Q: What does OFR2 give for a V_Pd× center in PdRh₂Se₄ in I4₁/amd (periodic cell with 28 atoms)?
A: The density of states within about 0.4 eV of the Fermi level is 0.577 states/eV per atom.